- GaAs (gallium monoarsenide) (No. 216), C substituting for As at the Ga core of a 90° Shockley partial, Burgers vector 1/6⟨112⟩, line along ⟨110⟩, glide plane (111), core structure: glide set, with the double-period reconstruction, one defect per 16.0 Å of line: HSE06 on r2SCAN geometries (remark: not checked against measurements; includes the potential of a charged line, which depends on the cell) core-site defect level (+1/-1) above bulk Ev 0.88 eV
- Si (Fd-3m), interstitial La at the Lomer edge dislocation, Burgers vector 1/2⟨110⟩, line along ⟨110⟩, glide plane (001), core structure: 5/7 ring, one defect per 15.4 Å of line: r2SCAN (remark: not checked against measurements; the crystal between the cell's cores is strongly sheared) core-site defect level (+1/0) above bulk Ev 0.42 eV, (+1/0) transition level above the bulk valence band maximum for the defect in bulk material 0.43 eV, (0/-1) transition level above the bulk valence band maximum for the defect in bulk material 0.70 eV